{"compound": "Sr2MnFeO6", "space_group": "#225", "system": "double counting: following, kelvin: 600", "method": "PBEsol+DMFT at 600 K", "relative DMFT spectral weight of the magnetic ions at the poorer gap edge (taken as 0 for no gap or a gap set by a wide band) [%]": 0.0}